Simulation summary

H₂O adsorbed on the Ir(111) surface precovered with 5.8 × 10^14 O atoms/cm², A = 1.03 nm² by rev-vdW-DF2 → shortest adsorbate-to-substrate O–Ir bond distance 2.25 Å, intra-adsorbate O–H bond length 0.98 Å